{"formula": "LaSc5Zn4", "case": "(101) film, about 10 Å thick (on the ordered crystal's own axes)", "xc": "PBEsol", "a-axis lattice constant [angstrom]": 3.323, "b-axis length [angstrom]": 18.51, "mean nearest-neighbor separation [angstrom]": 2.858, "vertical distance between the top and bottom atoms [angstrom]": 8.835}
{"formula": "HfWTi₂O₈", "sg": "Cmmm", "case": "neutral vacant O site (next to 2 Ti and 1 W), relative to the pure elements, supercell of 24 atoms", "xc": "HSE06", "remark": "doubtful: it includes the strain energy of another functional's geometry", "defect formation energy [eV]": 5.11}